With HSE06, we obtain for LaPdAs (space group P6_3/mmc, No. 194) a theoretical band gap of 0.00 eV.

Calculations on WMo2Ru2 (space group Fmm2, No. 42) with AM05 yield a theoretical band gap of 0.00 eV.

With HSE06, we obtain for Sr3Be3SbAs2H3 (space group R3, No. 146) a theoretical band gap of 2.11 eV.

Calculations on H2AlCoO4 (space group Cm, No. 8) with r²SCAN yield a theoretical band gap of 1.52 eV.